At the DFT-LDA level, H₆CdI₂C₂N₂O₂ (#2) shows a calculated widest DOS gap near the Fermi level E_F of 2.684 eV and a calculated electronic gap between occupied and empty levels of 2.684 eV. At the r2SCAN+D3(BJ) level, the (110) surface plane of Mg₂ZrTi (#99) (10.5 Å thick) shows a workfunction of 3.53 eV.